Y2AgGe2 (space group P4/mbm)
functional: r²SCAN
remark: metallic, and in good metals electrons carry most of the heat
B/G: 1.68
speed of sound (longitudinal): 4.79 km/s
shear sound velocity: 2.76 km/s
average sound speed v$_{avg}$: 3.07 km/s
T$_D$: 327 K
glass limit of κ$_{lat}$: 0.74 W m-1 K-1

PN4H8I (space group P4/nbm)
functional: r²SCAN+rVV10
B/G: 2.64
speed of sound (longitudinal): 3.01 km/s
shear sound velocity: 1.51 km/s
average sound speed v$_{avg}$: 1.69 km/s
T$_D$: 220 K
glass limit of κ$_{lat}$: 0.64 W m-1 K-1

ScPdPtSn (space group F-43m)
functional: r²SCAN
remark: metallic, and in good metals electrons carry most of the heat
B/G: 4.82
speed of sound (longitudinal): 4.17 km/s
shear sound velocity: 1.68 km/s
average sound speed v$_{avg}$: 1.90 km/s
T$_D$: 218 K
glass limit of κ$_{lat}$: 0.62 W m-1 K-1

Ca$_2$AlGe (space group Amm2)
functional: r²SCAN
remark: metallic, and in good metals electrons carry most of the heat
B/G: 1.28
speed of sound (longitudinal): 5.72 km/s
shear sound velocity: 3.54 km/s
average sound speed v$_{avg}$: 3.90 km/s
T$_D$: 390 K
glass limit of κ$_{lat}$: 0.80 W m-1 K-1

BaZrNb$_2$O$_8$ (space group P-3m1)
functional: r²SCAN
B/G: 2.81
speed of sound (longitudinal): 4.83 km/s
shear sound velocity: 2.38 km/s
average sound speed v$_{avg}$: 2.67 km/s
T$_D$: 302 K
glass limit of κ$_{lat}$: 0.77 W m-1 K-1

Ta4AlC2P (space group P-6m2)
functional: r²SCAN
remark: metallic, and in good metals electrons carry most of the heat
B/G: 1.60
speed of sound (longitudinal): 5.75 km/s
shear sound velocity: 3.36 km/s
average sound speed v$_{avg}$: 3.72 km/s
T$_D$: 460 K
glass limit of κ$_{lat}$: 1.2 W m-1 K-1

SrCa2Zn6 (space group P6/mmm)
functional: r²SCAN
remark: metallic, and in good metals electrons carry most of the heat
B/G: 2.21
speed of sound (longitudinal): 3.90 km/s
shear sound velocity: 2.07 km/s
average sound speed v$_{avg}$: 2.31 km/s
T$_D$: 243 K
glass limit of κ$_{lat}$: 0.56 W m-1 K-1

CrN (space group Cmcm)
functional: r²SCAN
B/G: 1.33
speed of sound (longitudinal): 9.25 km/s
shear sound velocity: 5.67 km/s
average sound speed v$_{avg}$: 6.26 km/s
T$_D$: 901 K
glass limit of κ$_{lat}$: 2.7 W m-1 K-1

Y$_8$CuGa$_2$ (space group C2/m)
functional: r²SCAN
B/G: 2.12
speed of sound (longitudinal): 4.03 km/s
shear sound velocity: 2.17 km/s
average sound speed v$_{avg}$: 2.42 km/s
T$_D$: 240 K
glass limit of κ$_{lat}$: 0.52 W m-1 K-1

La$_2$Mg$_3$Zn$_3$ (space group R3m)
functional: r²SCAN
remark: metallic, and in good metals electrons carry most of the heat
B/G: 1.63
speed of sound (longitudinal): 4.32 km/s
shear sound velocity: 2.51 km/s
average sound speed v$_{avg}$: 2.78 km/s
T$_D$: 291 K
glass limit of κ$_{lat}$: 0.64 W m-1 K-1

Zn2Cr5(PO4)6 (space group P-1)
functional: r²SCAN+U
B/G: 2.14
speed of sound (longitudinal): 7.74 km/s
shear sound velocity: 4.16 km/s
average sound speed v$_{avg}$: 4.64 km/s
T$_D$: 623 K
glass limit of κ$_{lat}$: 1.8 W m-1 K-1

Ag5SF2 (space group Cm)
functional: r²SCAN
remark: metallic, and in good metals electrons carry most of the heat
B/G: 5.13
speed of sound (longitudinal): 3.45 km/s
shear sound velocity: 1.36 km/s
average sound speed v$_{avg}$: 1.54 km/s
T$_D$: 180 K
glass limit of κ$_{lat}$: 0.53 W m-1 K-1

Ba2SrGe2 (space group C2/c)
functional: r²SCAN
remark: metallic, and in good metals electrons carry most of the heat
B/G: 2.02
speed of sound (longitudinal): 2.95 km/s
shear sound velocity: 1.61 km/s
average sound speed v$_{avg}$: 1.80 km/s
T$_D$: 160 K
glass limit of κ$_{lat}$: 0.31 W m-1 K-1

ScHfS3 (space group P21/m)
functional: r²SCAN
remark: metallic, and in good metals electrons carry most of the heat
B/G: 1.77
speed of sound (longitudinal): 4.75 km/s
shear sound velocity: 2.70 km/s
average sound speed v$_{avg}$: 3.00 km/s
T$_D$: 324 K
glass limit of κ$_{lat}$: 0.74 W m-1 K-1

titanium(IV) carbonate (space group P2$_1$/c)
functional: r²SCAN
B/G: 1.36
speed of sound (longitudinal): 5.22 km/s
shear sound velocity: 3.18 km/s
average sound speed v$_{avg}$: 3.51 km/s
T$_D$: 461 K
glass limit of κ$_{lat}$: 1.3 W m-1 K-1

VWCrMn (space group F-43m)
functional: r²SCAN
remark: metallic, and in good metals electrons carry most of the heat
B/G: 1.49
speed of sound (longitudinal): 5.80 km/s
shear sound velocity: 3.46 km/s
average sound speed v$_{avg}$: 3.83 km/s
T$_D$: 486 K
glass limit of κ$_{lat}$: 1.3 W m-1 K-1

BaZnF4 (space group Cmc21)
functional: r²SCAN
B/G: 2.26
speed of sound (longitudinal): 4.35 km/s
shear sound velocity: 2.29 km/s
average sound speed v$_{avg}$: 2.56 km/s
T$_D$: 311 K
glass limit of κ$_{lat}$: 0.82 W m-1 K-1

Ba$_2$CaIn$_2$As$_4$ (space group C2/m)
functional: r²SCAN+rVV10
B/G: 1.77
speed of sound (longitudinal): 3.77 km/s
shear sound velocity: 2.14 km/s
average sound speed v$_{avg}$: 2.38 km/s
T$_D$: 231 K
glass limit of κ$_{lat}$: 0.48 W m-1 K-1

Ta2CTeS (space group P3m1)
functional: r²SCAN+rVV10
remark: metallic, and in good metals electrons carry most of the heat
B/G: 1.44
speed of sound (longitudinal): 3.79 km/s
shear sound velocity: 2.27 km/s
average sound speed v$_{avg}$: 2.51 km/s
T$_D$: 288 K
glass limit of κ$_{lat}$: 0.68 W m-1 K-1

Ho2Cu(SO4)2(TeO3)2 (space group P-1)
functional: r²SCAN
B/G: 1.63
speed of sound (longitudinal): 4.45 km/s
shear sound velocity: 2.58 km/s
average sound speed v$_{avg}$: 2.86 km/s
T$_D$: 361 K
glass limit of κ$_{lat}$: 0.96 W m-1 K-1

VCoIr2 (space group P4/mmm)
functional: r²SCAN
remark: metallic, and in good metals electrons carry most of the heat
B/G: 1.59
speed of sound (longitudinal): 5.68 km/s
shear sound velocity: 3.32 km/s
average sound speed v$_{avg}$: 3.68 km/s
T$_D$: 467 K
glass limit of κ$_{lat}$: 1.2 W m-1 K-1

Y$_4$SiCBi (space group Cmcm)
functional: r²SCAN
remark: metallic, and in good metals electrons carry most of the heat
B/G: 1.73
speed of sound (longitudinal): 4.79 km/s
shear sound velocity: 2.73 km/s
average sound speed v$_{avg}$: 3.04 km/s
T$_D$: 309 K
glass limit of κ$_{lat}$: 0.67 W m-1 K-1

Ti2NiAs (space group P21/m)
functional: r²SCAN
remark: metallic, and in good metals electrons carry most of the heat
B/G: 1.95
speed of sound (longitudinal): 6.45 km/s
shear sound velocity: 3.56 km/s
average sound speed v$_{avg}$: 3.96 km/s
T$_D$: 480 K
glass limit of κ$_{lat}$: 1.2 W m-1 K-1

tristrontium diarsenate (space group R-3m)
functional: r²SCAN
B/G: 2.08
speed of sound (longitudinal): 5.52 km/s
shear sound velocity: 2.99 km/s
average sound speed v$_{avg}$: 3.33 km/s
T$_D$: 413 K
glass limit of κ$_{lat}$: 1.1 W m-1 K-1